DFT results

With PBEsol, we obtain for rutile (titanium dioxide) (uniaxial strain ∥ [110]: +1.5%) (remark: without LO-TO splitting) a highest phonon wavenumber at q = 0 (without LO–TO splitting) of 780 cm⁻¹. Experiment gives unstrained TiO2 (rutile, P42/mnm) a highest zone-centre phonon of 826 cm⁻¹ (B2g, highest Raman-active mode).